DFT results

When a thin (110)-oriented layer of Cs₂Rh₂NiS₄ (film thickness ~8 Å, plane indexed on the ordered lattice, Te replacing the outermost S atoms) is calculated with DFT-r2SCAN (remark: doubtful), the WF is 3.65 eV. We ran DFT-HSE06 on a thin (100)-oriented layer of RhPt₅ (thickness of about 10 Å, with substitution of the outermost Pt by Ni) (remark: doubtful) and found that its WF is 4.14 eV. We ran r2SCAN+rVV10 on the (001) face of V₃WCr (C2/m, No. 12) (thickness t = 17.5 Å) and found that its WF is 3.88 eV. When the (11-20) surface of MgYNi2Ga2 (P-3m1) (8.3 Å film) is calculated with DFT-r2SCAN, the WF is 4.19 eV. We ran HISS on the (010) face of Mn₂Co₃Si (Cmmm, No. 65) (thickness t = 17.9 Å) (remark: doubtful) and found that its WF is 4.32 eV. When the (001) surface of Ag8Cu (P-1) (18.3 Å film) is calculated with DFT-PBEsol, the WF is 4.23 eV. We ran DFT-HSE06 on the (101) face of IrPtSn₄ (P4/mmm, No. 123) (thickness t = 7.4 Å) (remark: doubtful) and found that its WF is 4.19 eV. We ran MVS on the (100) face of RhAgTe₄ (P2/m, No. 10) (thickness t = 10.2 Å) and found that its WF is 5.51 eV. When the (112̄0) face of BaCaAs₂ (P6̄m2, No. 187) (thickness t = 7.1 Å) is calculated with DFT-PBEsol (remark: doubtful), the WF is 2.65 eV. When the (101̄0) face of FePt₃ (P6₃/mmc, No. 194) (thickness t = 9.5 Å) is calculated with TASK, the WF is 5.02 eV. We ran r2SCAN+rVV10 on the (110) surface of Y5NiAu4 (P4/mmm) (5.0 Å film) and found that its WF is 3.33 eV. We ran r2SCAN+D3(BJ) on the (110) surface of SrTl (Pm-3m) (14.2 Å film) and found that its WF is 3.14 eV. When the (112̄0) face of Au₃Ag (P6̄m2, No. 187) (thickness t = 7.1 Å) is calculated with DFT-PBEsol, the WF is 4.97 eV. When a thin (110)-oriented layer of NaBa₂RuO₆ (thickness of about 12 Å, with substitution of the outermost O by N) is calculated with DFT-r2SCAN, the WF is 4.65 eV. We ran WC on the (100) surface of ScAu3 (Pmmn) (7.2 Å film) and found that its WF is 4.26 eV. We ran DFT-r2SCAN on the (101̄0) face of HfZr₂ (P6/mmm, No. 191) (thickness t = 8.6 Å) and found that its WF is 3.22 eV. We ran DFT-r2SCAN on the (112̄0) face of PdAu₃In₃Sn₃ (P3m1, No. 156) (thickness t = 6.7 Å) and found that its WF is 4.35 eV. When the (112̄0) face of Hf₃TiBi₂P₂ (P3m1, No. 156) (thickness t = 5.6 Å) is calculated with GAM, the WF is 4.06 eV. When the (001) face of B1 plutonium antimonide (thickness t = 15.4 Å) is calculated with DFT-r2SCAN, the WF is 4.10 eV. When the (100) surface of MoAl (P4/nmm) (6.4 Å film) is calculated with r2SCAN+SOC, the WF is 3.99 eV. When the (110) surface of TaNi5 (C2/m) (12.8 Å film) is calculated with DFT-r2SCAN, the WF is 4.79 eV. When the (001) surface of LaRhGe2 (Cmcm) (8.7 Å film) is calculated with DFT-r2SCAN, the WF is 3.95 eV. We ran DFT-PBEsol on the (112̄0) face of KIrS₂ (R3̄m, No. 166) (thickness t = 5.6 Å) and found that its WF is 3.51 eV. We ran DFT-PBEsol on the (110) face of NiAlS₂ (I4̄2d, No. 122) (thickness t = 5.5 Å) and found that its WF is 5.31 eV. We ran DFT-HSE06 on the (110) surface of Ir3Co4Pt (P4mm) (7.5 Å film) and found that its WF is 4.86 eV. When the (110) face of CaY₄Rh₅ (P4/mmm, No. 123) (thickness t = 4.8 Å) is calculated with HSE12s, the WF is 3.22 eV. We ran DFT-HSE06 on the (010) surface of Ag3GeS4 (Pmn21) (13.6 Å film) and found that its WF is 6.38 eV. We ran DFT-HSE06 on the (110) face of Ru₂RhAl₃ (P4/mmm, No. 123) (thickness t = 4.2 Å) and found that its WF is 4.76 eV. When the (11-20) surface of V3Mo2 (R-3m) (6.3 Å film) is calculated with HISS, the WF is 4.78 eV. We ran DFT-PBEsol on the (0001) surface of La3Co3Sb (P63/m) (10.6 Å film) and found that its WF is 3.01 eV. When the (010) face of HfNb₃C₂N₂ (Cm, No. 8) (thickness t = 6.1 Å) is calculated with optB88-vdW, the WF is 4.15 eV. When a thin (100)-oriented layer of IrCu (~11 Å thick ({111} of the parent cubic lattice), outermost Cu replaced by Pt) is calculated with DFT-r2SCAN, the WF is 5.57 eV.